Calculated properties

compound; space group; system; functional; remark; result
Tl2SnCl4F2; C2/m; -; r²SCAN+rVV10; -; "mass density 5.41 g/cm^3; decomposition energy ΔE_d (compound minus competing phases) 22 meV per atom; cohesive energy E_c 3.37 eV/atom"
LaPtH; Cmcm; (130) face; r²SCAN+rVV10; -; WF 3.2 eV
Nb4Ni3Si4; Pm; -; r2SCAN; -; cell volume per atom 14 Å³ per atom
GaSb at +1.45% strain; -; -; HSE with spin-orbit coupling, exact exchange interpolated by composition; -; energy of the lowest X or L valley above the Γ valley 0.253 eV
BaS2; C2/c; (10-1) surface; r²SCAN+rVV10; -; surface energy γ 0.4 J/m^2
Y2TeS2; Immm; -; HSE06; -; calculated band gap E_g 2.6 eV
Mo5SiSb2; I4/mcm; compare: mixture; RPBE; -; electronic band gap from the Hammer–Hansen–Nørskov (RPBE) functional 0.00 eV
MoC on 2.3 nm HfO2 and 0.4 nm SiO2, cap plane with 1 Sc, oxygen plane with 3 N, contact plane with 2 Re; -; -; PBE; -; work of separation 6.39 J/m^2
Hf2Te; I4/mmm; -; r²SCAN+rVV10; -; "mass density 12.46 g/cm^3; decomposition energy ΔE_d (compound minus competing phases) 212 meV per atom; cohesive energy E_c 5.67 eV/atom; N(E_F) 0.60 per eV per atom"
LaThTc3Os; P-3m1; -; PBE; -; "mass density 12.14 g/cm^3; decomposition energy ΔE_d (compound minus competing phases) 45 meV per atom; cohesive energy E_c 6.69 eV/atom; N(E_F) 0.79 per eV per atom"
PbTiO4; P-42_1m; -; r2SCAN; -; enthalpy of formation -2.1 eV/atom
10^18.45 cm⁻³ Be-doped BAs from growth at 900 °C and anion share 1; -; -; our DFT code (r²SCAN); an upper limit; base-10 logarithm of the compensating charge per cubic centimeter 12
CsK4F5; I4/m; -; r2SCAN; -; cell volume per atom 21 Å³ per atom
PbFCl-type neodymium oxide chloride; -; -; r2SCAN; 4f moments left out; net magnetic moment μ 0.0 μB/atom
bismuth telluride iodide (BiTeI); P3m1; -; r²SCAN+rVV10; -; cell volume per atom 38 Å³ per atom
BaHf2Pd2; I4/mmm; (001) surface; r2SCAN; -; surface energy γ 0.4 J/m^2
Pt3Ge; I4/mcm; -; r2SCAN; -; cell volume per atom 15 Å³ per atom
Gd5Pt3; P6_3/mcm; -; r2SCAN; -; enthalpy of formation -1.0 eV/atom
TiOCl2; Imm2; -; r2SCAN; -; ε_∞ (r2SCAN) 4.29
BaAl2; Imma; interstitial H atom; r2SCAN; -; "binding energy of an extra hydrogen atom to the host lattice 0.37 eV; partial atomic volume of a single added H atom 21.9 Å³; M_tot(host cell + one H atom) − M_tot(host cell) 0.00 μ_B"
B-Ta2O5; C2/c; neutral O vacancy, O-rich; r2SCAN; -; ΔE_f 6.6 eV
Sc2CF2; P-3m1; (0001) face; r2SCAN; -; E_vac − E_VBM 5.0 eV
hexagonal (2H) AlGaN2 of thickness 5 µm and dopant concentration 1.8·10¹⁶ cm⁻³; -; -; Quantum ESPRESSO (PBE); -; "electrical breakdown voltage 1160 V; maximum electric field at breakdown 3.25 MV/cm; log₁₀ tunnelling current density at breakdown -4.13 A/cm²; hole impact ionization threshold energy 3.90 eV"
TiNiPt2; I4/mmm; -; PBE; -; net magnetic moment μ 0.0 μB/atom